Calculations on Re on Zn's site in wurtzite ZnO [P63mc] (charge +2, spin 3/2, about Cs symmetry, nucleus: Zn with 4 O at 1.94 to 1.99 Å, 3.55 Å from the atom with the most spin, mean of 2 alike) with PBEsol on HSE06 geometries (remark: another electronic state than HSE06's; the isotropic part lacks core polarization) yield an isotropic hyperfine coupling constant of ⁶⁷Zn of 13.1 MHz and a Zn-67 anisotropic HFCC A_dip (A∥ = A_iso + 2A_dip) of 0.51 MHz.